Calculated properties

monoclinic AlCoNa2O4 (P2/m, No. 10)
functional: r²SCAN
average distance from the Co site to its 6 nearest neighbors: 1.946 Å

monoclinic Ca2CoO6Zn (C2/m, No. 12)
functional: r²SCAN
average distance from the Co site to its 6 nearest neighbors: 1.841 Å